compound  space group  case  theory  result
AgZnGaTe3  C222_1  -  r2SCAN  crystallographic density Dx 5.78 g/cm^3; decomposition energy ΔEd (compound minus competing phases) 9 meV atom⁻¹; atomisation energy per atom 2.74 eV per atom
Cu2ZnSiTeSe3  P1  (01-1) surface  r2SCAN+rVV10  surface energy γ 0.5 J m-2